Q: What does DFT (PBEsol) give for hexagonal AuIn$_3$ (P6$_3$/mmc)?
A: The density of states within about 0.2 eV of the Fermi level is 0.386 states/eV per atom and the energy relative to the C2/m structure is 58.87 meV/atom.

Task: estimate the WC result for cubic YAu$_2$Tl (Fm$\bar{3}$m).
Answer: density of states within about 0.2 eV of the Fermi level 0.451 states/eV per atom and mean Fermi velocity 8.456 10⁵ m/s

Task: estimate the optB88-vdW result for hexagonal HfZrN$_2$ (P$\bar{6}$m2).
Answer: density of states within about 0.2 eV of the Fermi level 0.254 states/eV per atom

Task: estimate the r²SCAN+D3(BJ) result for tetragonal CsHgIBr$_2$ (P4/mmm).
Answer: density of states within about 0.2 eV of the Fermi level 0.107 states/eV per atom